Simulation summary

Formula  Symmetry  Theory  Volume [Å³ per atom]
ThBiYO$_6$  #1  r2SCAN  13.5
K6Mn7Sb3O18  P-1  r²SCAN+U  13.8